First-principles data

Task: estimate the SCAN result for Po3SeS5 (space group P1) (remark: doubtful: it includes the strain energy of another functional's geometry).
Answer: energy of mixing from PoSe2 and PoS2 in the C2/m structure 2.757 meV/atom